Simulation summary

## YNiAl4Ga2 [#166]
PBEsol results
bulk modulus: 85 GPa

## SnSi4C3Ge2 [#44]
r2SCAN+rVV10 results
density of states within about 0.2 eV of the Fermi energy: 0.145 states/eV per atom